{"compound": "NaCu4Cd2ZnGa4", "space_group": "P4/mbm", "method": "DFT (r2SCAN)", "V/N [Å3/atom]": 15.8}
{"compound": "potassium scandium selenide (KScSe₂)", "space_group": "#166", "system": "neutral missing selenium atom (v_Se)", "method": "DFT (r2SCAN)", "vacancy-induced Δμ_tot [μ_B]": 0.94}
{"compound": "TaO(AsO₄)", "space_group": "#36", "method": "DFT (r2SCAN)", "crystal density [g/cm3]": 5.11, "energy relative to the most stable decomposition products [meV/atom]": -60, "cohesive energy [eV per atom]": 5.80}
{"compound": "Ba2B2O5", "space_group": "P21/c", "method": "DFT (r2SCAN)", "net spin moment [μB per atom]": 0.00}
{"compound": "LiCu4Mg9BeAl5Te20", "space_group": "P1", "method": "derived from HSE06, and from the study of doping limits (r²SCAN+rVV10, against HSE06's band edges)", "width of the Fermi-level window between the doping limits [eV]": 0.66}
{"compound": "K₂BaSiTe₄", "space_group": "#114", "method": "DFT (r2SCAN)", "V/N [Å3/atom]": 37.2}
{"compound": "SrCaZn2O4", "space_group": "P21/m", "method": "DFT (r2SCAN)", "E_f [eV per atom]": -2.35}
{"compound": "Tl₂Ge₇S₈", "space_group": "#14", "method": "vdW-DF3-opt2", "calculated offset of the lowest direct gap above the band gap Eg in a free-standing single layer [eV]": 0.10, "monolayer ionization potential [eV]": 4.07, "vacuum level difference across the freestanding monolayer [eV]": 0.00, "calculated bandgap difference ΔEg (isolated layer minus bulk crystal) [eV]": 0.41, "total magnetic moment per area of an isolated single layer [μB per nm²]": 0}
{"compound": "barium indate (Ba₂In₂O₅)", "space_group": "#62", "method": "PET-MAD corrected by r²SCAN+U, by classical dynamics", "log10 of the O tracer diffusion coefficient (or its upper bound) at 1200 K with 2% O vacancies, from MD with a DFT-corrected potential [cm²/s]": -6.14, "logarithm of the oxygen ion conductivity (or its upper limit) at 1200 K with 2% vacancies on the oxygen sublattice [log₁₀ of S/cm]": -0.78}
{"compound": "CsCe12O24", "space_group": "P2/m", "method": "DFT (r2SCAN)", "crystal density [g/cm3]": 6.44, "energy relative to the most stable decomposition products [meV/atom]": 24, "cohesive energy [eV per atom]": 6.75, "DOS(EF) [per eV per atom]": 0.45}
{"compound": "intermetallic Cs₃Pt", "space_group": "#193", "method": "r²SCAN+D3", "crystal density [g/cm3]": 3.27, "energy relative to the most stable decomposition products [meV/atom]": 116, "DOS(EF) [per eV per atom]": 0.49}
{"compound": "HgZnSn2P4", "space_group": "I-4", "method": "r²SCAN+rVV10", "crystal density [g/cm3]": 5.50, "energy relative to the most stable decomposition products [meV/atom]": 25, "cohesive energy [eV per atom]": 3.07}
{"compound": "AlNbReO6", "space_group": "Cmmm", "system": "(010) surface", "method": "DFT (r2SCAN)", "surface formation energy [J m-2]": 1.28}
{"compound": "CsCl-type PdBe", "system": "(110) slab", "method": "DFT (r2SCAN)", "surface formation energy [J m-2]": 1.79}
{"compound": "wurtsalt ZnZrN₂", "method": "hybrid DFT (HSE06)", "E_f [eV per atom]": -1.02}
{"compound": "cesium chromate (Cs₂CrO₄)", "space_group": "#62", "system": "(102) slab, without spin polarization", "method": "r²SCAN+U", "surface formation energy [J m-2]": 0.23}
{"compound": "magnesium titanium oxide (Mg₂₂Ti₆O₂₇)", "space_group": "#166", "method": "DFT (r2SCAN)", "V/N [Å3/atom]": 9.5}
{"compound": "intermetallic Ti₂Mo₄CoAl", "space_group": "#166", "method": "DFT (r2SCAN)", "V/N [Å3/atom]": 15.1}
{"compound": "strontium gallium bromide (SrGa₂Br₆)", "space_group": "#146", "system": "(0001) slab", "method": "r²SCAN+rVV10", "electron affinity at the semilocal level [eV]": 3.41, "semilocal ionization energy [eV]": 6.92}
{"compound": "MgBe₄Se₂S₃", "space_group": "#44", "method": "r²SCAN+rVV10, without spin-orbit coupling, over all directions", "electron band mass [m_e]": 0.43}
{"compound": "Gd15MoO24", "space_group": "R-3", "method": "hybrid DFT (HSE06)", "V/N [Å3/atom]": 15.5}
{"compound": "Cs₉K₃B₂₄O₄₀Br₄", "space_group": "#160", "method": "PBE0", "E_f [eV per atom]": -2.42}
{"compound": "Ta2W2O11", "space_group": "C2/m", "system": "(001) surface", "method": "r²SCAN+rVV10", "valence band maximum below the vacuum level [eV]": 8.70}
{"compound": "zinc-blende CdSe", "space_group": "F-43m", "method": "hybrid DFT (HSE06)", "calculated VBM–CBM gap [eV]": 1.52, "observed": "band gap = 1.7 eV (sphalerite, 300 K, direct)"}
{"compound": "CsThAgPo₃", "space_group": "#63", "method": "r²SCAN+rVV10", "V/N [Å3/atom]": 38.9}
{"compound": "intermetallic OsGa₂", "space_group": "#70", "method": "hybrid DFT (HSE06)", "calculated VBM–CBM gap [eV]": 1.28}
{"compound": "Lu₂HgSe₂S₂", "space_group": "#166", "method": "r²SCAN+rVV10", "E_f [eV per atom]": -1.53}
{"compound": "cupric oxide (CuO)", "space_group": "#2", "system": "(001) slab", "method": "r²SCAN+U+rVV10", "surface formation energy [J m-2]": 0.59}
{"compound": "Ir4BeB3", "space_group": "I4/mcm", "system": "(112) surface", "method": "DFT (PBEsol)", "work function φ [eV]": 5.01}
{"compound": "intermetallic Co₂ZrIn", "space_group": "#225", "system": "(110) slab", "method": "DFT (r2SCAN)", "remark": "on (110), nearest to Co and Zr", "dissociation barrier of adsorbed NH₃ (r2SCAN) [eV]": 0.83, "TS energy for NH₃ bond scission calculated with the r2SCAN meta-GGA [eV]": -0.33}
{"compound": "RuGe₂₀Te₂", "space_group": "#164", "method": "r²SCANh", "calculated minimum vertical gap between the valence and conduction bands [eV]": 0.44, "crystal density [g/cm3]": 5.66, "energy relative to the most stable decomposition products [meV/atom]": 37}
{"compound": "scheelite-type bismuth arsenate", "method": "DFT (r2SCAN)", "E_f [eV per atom]": -1.43, "observed": "BiAsO4 (phase not stated): formation enthalpy = -1.3736 eV/atom (298.15 K)"}